First-principles data

With r²SCAN+rVV10, we obtain for a film of Nb2Se(100) (C2/m) on Rb2P3(001) (Fmmm) (remark: this method failed a lab check: work of separation) an interfacial work of separation of 0.321 J/m².
With r²SCAN, we obtain for amorphous Y0.8In0.2O1.5 on 4H-SiC (remark: a learned potential made the glass) an insulator mass density ρ of 5.25 g/cm^3 and an electronic dielectric constant of the gate insulator of 3.85.
With r²SCAN+rVV10 with HSE06 band edges, we obtain for Fm-3m Cu(110) on R-3m RbTmO2(10-14), fit 2 (remark: this method failed a lab check: a barrier's change between two metals on one substrate; 4f levels left out) a Φ_Bn of 1.75 eV and a Φ_Bp of 3.37 eV.
With r²SCAN, we obtain for an Al0.8Mg0.2O0.85N0.37/4H-SiC stack (remark: a learned potential made the glass) an insulator mass density ρ of 2.83 g/cm^3 and an electronic dielectric constant of the gate insulator of 3.10.